Li3NbO4 [I-43m], P substituting for O (next to 3 Li and 3 Nb), 1 in 16
functional: DFT (r2SCAN)
net magnetic moment of the simulation cell (spin only): 1 Bohr magnetons
largest atomic spin magnetic moment: 0.319 Bohr magnetons

Ba3Pd2Cu2 [C2/m], (010) slab, 10.9-Å-thick slab
functional: HISS
remark: doubtful: it includes the strain energy of another functional's geometry
surface formation energy: 0.64 J/m²

Ge7SSe5Te [Cm], neutral hydrogen interstitial, relative to the pure elements, supercell of 42 atoms
functional: DFT (LDA)
remark: doubtful: it includes the strain energy of another functional's geometry
defect formation energy: 0.91 eV

IrGa4Al [I4/mcm]
functional: r2SCAN+SOC
DOS near EF (about ±0.4 eV): 0.342 states/eV per atom

Ni3Cu3Sn2 [Pmmm], neutral nickel vacancy (next to 6 Cu, 2 Ni and 4 Sn), supercell size: 32 atoms
functional: v2-sregTM
DOS near EF (about ±0.4 eV): 0.502 states/eV per atom

Ni3Co2Pt [Pm]
functional: DFT (r2SCAN)
DOS near EF (about ±0.4 eV): 0.972 states/eV per atom
spin polarization ratio near the Fermi energy: -69.85 %
largest atomic spin magnetic moment: 2.050 Bohr magnetons
mixing energy relative to NiPt and NiCo in the P2/m structure: 10.84 meV/atom

Pt13Ni3 [Amm2], neutral platinum vacancy (site 6 of 7), supercell size: 32 atoms
functional: DFT-PBEsol
DOS near EF (about ±0.4 eV): 1.507 states/eV per atom
spin polarization ratio near the Fermi energy: -20.92 %
net magnetic moment of the simulation cell (spin only): 10.22 Bohr magnetons
largest atomic spin magnetic moment: 0.878 Bohr magnetons

Sr2GaSbP [P21/m]
functional: HSE12
calculated energy gap: 0.00 eV

MnAlSi [Pnma]
functional: PET-OMat-S (machine-learned potential)
G_VRH: 131.9 GPa
E_VRH: 319.2 GPa
νH: 0.210
isotropic aggregate VP: 8.464 km/s
polycrystalline shear wave velocity: 5.129 km/s
ΘD (elastic): 734.2 K

LaRhAsF [P4/nmm]
functional: DFT-PBEsol
remark: doubtful: the average over energy may be far from the value at the Fermi level itself, and can even change the other way
DOS near EF (about ±0.2 eV): 0.431 states/eV per atom

Mn3Ge [Pm-3m]
functional: DFT (r2SCAN)
DOS near EF (about ±0.2 eV): 0.610 states/eV per atom
mean carrier speed at the Fermi energy: 2.892 10⁵ m/s
spin polarization ratio near the Fermi energy: -42.54 %
largest atomic spin magnetic moment: 3.245 Bohr magnetons
experimental value: Mn3Ge (D0_19, P63/mmc): ordered moment 2.4 μB (for Mn, 77 K, composition Mn3.4Ge)

Y6GaSb2 [P-62m], (10-10) slab, 21.2-Å-thick slab
functional: DFT-PBEsol
DOS near EF (about ±0.2 eV): 1.442 states/eV per atom

MgGa2Te4 [R-3m], 2D sheet, 1-layer slab
functional: r2SCAN+rVV10
remark: doubtful: it includes the strain energy of another functional's geometry
ΔEf: -0.51 eV atom⁻¹

chalcopyrite ZnSnP2 [I-42d], Mg substituting for Sn, 1 in 10
functional: r2SCAN+D3(BJ)
remark: doubtful: the moment doesn't fit the electron count, so bands are partly filled on this k-mesh
calculated width of the largest electronic gap close to EF: 1.304 eV
calculated E_LUMO − E_HOMO: 0.000 eV
experimental value: undoped ZnSnP2 (chalcopyrite, I-42d): band gap 1.45 eV

Pb2Cd2S3Te [Pm], neutral cadmium vacancy (next to 3 S and 1 Te), relative to the pure elements, supercell of 32 atoms
functional: vdW-DF2
remark: doubtful: it includes the strain energy of another functional's geometry
defect formation energy: 1.88 eV

K2C4N4IBr [C2/m]
functional: DFT (r2SCAN)
remark: doubtful
directional harmonic mean hole mass ⟨1/mh*⟩⁻¹: 1.873 m₀

FeCoPt2 [Cm], (010) slab, 4.0-Å-thick slab
functional: vdW-DF-cx
E_vac − EF: 4.69 eV

Ni2PO5 [Fddd], substitutional arsenic impurity at the phosphorus site, on 1 of 4 sublattice sites
functional: TM
DOS near EF (about ±0.4 eV): 0.219 states/eV per atom
net magnetic moment of the simulation cell (spin only): 0.003 Bohr magnetons
largest atomic spin magnetic moment: 1.324 Bohr magnetons

Pd4Ag [Immm], (001) slab, 20.8-Å-thick slab
functional: HISS
remark: doubtful: it includes the strain energy of another functional's geometry
surface formation energy: 1.63 J/m²

Ca2MgTeS2 [Immm]
functional: TASK
absorption edge at α = 10 μm⁻¹: 4.621 eV
reflectance at 589 nm: 14.23 %
refractive index at a wavelength of 589 nm: 2.211
extinction coefficient at 589 nm: 0.000
refractive index at a wavelength of 193 nm: 2.686
extinction coefficient at 193 nm: 1.166

Ag2In [Pnma]
functional: r2SCAN+D4
volume per atom: 18.6 Å³ per atom

Cr3As [Pm-3n], neutral hydrogen interstitial, supercell size: 32 atoms
functional: PBEsol+DMFT
largest long-lived d-shell local moment in the paramagnetic state: 0.256 Bohr magnetons
largest equal-time local magnetic moment of any d shell: 1.974 Bohr magnetons

BaTiRhP2 [I-4m2], (100) surface, 3.9 Å film
functional: BEEF-vdW
DOS near EF (about ±0.2 eV): 0.750 states/eV per atom

RbPbTlBr6 [P312]
functional: PET-OMAD-S (machine-learned potential)
C44: 6.09 GPa
νH: 0.349
isotropic aggregate VP: 1.907 km/s
polycrystalline shear wave velocity: 0.919 km/s
ΘD (elastic): 90.54 K

Ga2SSe2 [I41md], neutral S interstitial, 50-atom cell
functional: DD-RSH-CAM
calculated width of the largest electronic gap close to EF: 3.510 eV
calculated E_LUMO − E_HOMO: 3.510 eV

pentatantalum trisilicide [Fmmm], substitutional antimony impurity at the tantalum site (4-fold site), on 1 of 20 sublattice sites
functional: r2SCAN+SOC
remark: doubtful: it includes the strain energy of another functional's geometry
substitution energy E_sub: 5.41 eV

Zr2AuC [Cmcm], (100) surface, 6.5 Å film
functional: HISS
remark: doubtful: it includes the strain energy of another functional's geometry
surface formation energy: 2.34 J/m²

MgSc3Ni2 [P4/mmm]
functional: PBEsol+DMFT
calculated energy gap: 0.00 eV

WCo4NiSi9 [R3m], neutral interstitial nickel, supercell size: 45 atoms
functional: HISS
DOS near EF (about ±0.4 eV): 0.208 states/eV per atom

Li2LaSbO4 [Imma]
functional: hybrid DFT (HSE06)
electron band mass: 0.28 m₀

NaBa3Ru2O9 [P63/mmc], Ir substituting for Ru, 1 in 4
functional: r2SCAN+rVV10
remark: not the ground state; doubtful
calculated width of the largest electronic gap close to EF: 0.399 eV
calculated E_LUMO − E_HOMO: 0.000 eV

BeHg4S5 [I-4]
functional: DFT (r2SCAN)
directional harmonic mean hole mass ⟨1/mh*⟩⁻¹: 0.224 m₀